Computed values

At the r²SCAN-D4/SMD//B3LYP-D4 level, the wet-etch step in which HF in water breaks the Ta-O bond of the Ta2O5 cluster model TaO(OH)2-OTaO(OH)2 (1 M etchant, 3 extra explicit solvent waters, competing path to the lowest found, bond from metal to incoming group forms first) (remark: this method missed its lab check; the metal has fewer neighbors than in many solids, so may react far more easily than its film; the metal may hold too few waters; ωB97M-V's barriers on metals are below measured ones; forms with a further bridge, which can be much lower, were left out) shows a largest free energy barrier at 25 °C measured from the reactants or any preceding minimum of 91.4 kJ mol⁻¹.
At the LC-ωPBE-D3(BJ)/SMD//B3LYP-D4 level, F⁻-induced Si–Si bond scission in the silicon model cluster Si(OH)3–SiH3 in water (no further explicit waters, etchant at 1 mol/L, associative path) (remark: this method missed its lab check; with so few waters the separated reactants lie too high, so the etchant seems too reactive) shows a largest free energy barrier at 25 °C measured from the reactants or any preceding minimum of 23.3 kJ mol⁻¹ and a decadic logarithm of the Eyring–Polanyi rate per bond in s⁻¹ at 25 °C with etchant at 1 mol dm⁻³ of 8.7.
According to PBE0-D3(BJ)/SMD//B3LYP-D4, the Si-O bond-breaking step in wet etching of Al silicate by aqueous OH⁻ (cluster model Si(OH)3-OAl(OH)2(H2O)) (3 additional explicit waters, etchant concentration 1 mol/L, associative mechanism, alternative to the lowest-energy path located) (remark: this method missed its lab check; the metal has fewer neighbors than in many solids, so may react far more easily than its film; the metal may hold too few waters; forms with a further bridge, which can be much lower, were left out) has a largest free energy barrier at 25 °C measured from the reactants or any preceding minimum of 113.2 kJ mol⁻¹.
At the r²SCAN-D4/SMD//B3LYP-D4 level, the wet-etch step in which NH3 in water breaks the Ge-Si bond of the SiGe cluster model Ge(SiH3)(OH)2-SiH3 (with 3 extra water molecules treated explicitly, 1 mol L⁻¹ etchant, direct pathway involving no adduct) (remark: this method missed its lab check; ωB97M-V's barriers for Ge and SiGe are far above those from measured etch rates) shows a largest free energy barrier at 25 °C measured from the reactants or any preceding minimum of 137.0 kJ mol⁻¹ and a decadic logarithm of the Eyring–Polanyi rate per bond in s⁻¹ at 25 °C with etchant at 1 mol dm⁻³ of -11.2.
According to ωB97M-V/C-PCM//B3LYP-D4, the rupture of the Si–N bond of Si(NH2)3-N(SiH3)2 (a molecular model of silicon nitride) by the HF2⁻ anion together with the NH4⁺ cation in water (associative mechanism, not the lowest pathway located, 3 additional explicit waters, preformed etchant complex at 1 mol/L) (remark: this method missed its lab check; ωB97M-V's Si-N barriers are far below those from measured etch rates) has a largest free energy barrier at 25 °C measured from the reactants or any preceding minimum of 116.9 kJ mol⁻¹.
At the r²SCAN-D4/SMD//B3LYP-D4 level, the rupture of the silicon-silicon bond in SiH(OSiH3)(SiH3)-SiH3 (a molecular model of native oxide on Si) on attack by the OH⁻ ion in water (3 additional explicit water molecules, 1 M etchant, associative mechanism) (remark: this method missed its lab check; rough, as its top isn't a saddle) shows a largest free energy barrier at 25 °C measured from the reactants or any preceding minimum of 32.0 kJ mol⁻¹ and a decadic logarithm of the Eyring–Polanyi rate per bond in s⁻¹ at 25 °C with etchant at 1 mol dm⁻³ of 7.2.
At the ωB97M-V/SMD//B3LYP-D4 level, the aqueous cleavage of the Sn-O bond of Sn(OH)3-OZn(OH)(H2O)2 (a cluster model of an oxide of In, Ga, Zn or Sn, such as IGZO or ITO) by F⁻ (microsolvated by 3 extra waters, 1 mol/L etchant, metal binds the entering ligand first) (remark: this method missed its lab check; the metal has fewer neighbors than in many solids, so may react far more easily than its film; the metal may hold too few waters; ωB97M-V's barriers on metals are below measured ones; forms with a further bridge, which can be much lower, were left out) shows a largest free energy barrier at 25 °C measured from the reactants or any preceding minimum of 56.6 kJ mol⁻¹ and a decadic logarithm of the Eyring–Polanyi rate per bond in s⁻¹ at 25 °C with etchant at 1 mol dm⁻³ of 2.9.
According to r²SCAN-D4/SMD//B3LYP-D4, the aqueous cleavage of the Si-N bond of Si(NH2)3-NHSiH3 (a cluster model of silicon nitride) by F⁻ with NH4⁺ (3 further explicit waters, etchant at 1 mol/L, its parts already together, associative path) (remark: this method missed its lab check; probably overstates the barrier, as another protonated group would leave first; ωB97M-V's Si-N barriers are far below those from measured etch rates) has a largest free energy barrier at 25 °C measured from the reactants or any preceding on- or off-pathway minimum of 51.0 kJ mol⁻¹ and a log10 of the Eyring rate constant per bond (s⁻¹) at 25 °C and 1 M preassociated etchant of 3.9.